DFT results

1. Ti2GeSi3 (space group C2): PET-OMat-S (machine-learned potential) E_form -0.50 eV atom⁻¹